According to DFT (r2SCAN), Li5Zn2GaN4 [No. 82] has a net magnetization of 0.00 μ_B/atom.
At the DFT (r2SCAN) level, RbSc2Zr6Ta2O2N9 [No. 164] shows a net magnetization of 0.00 μ_B/atom.
According to DFT (r2SCAN), Li4Zn3S5 [No. 160] has a net magnetization of 0.00 μ_B/atom.
According to hybrid DFT (HSE06), Hg8Cd7PdO16 [C2/m] has a net magnetization of 0.00 μ_B/atom.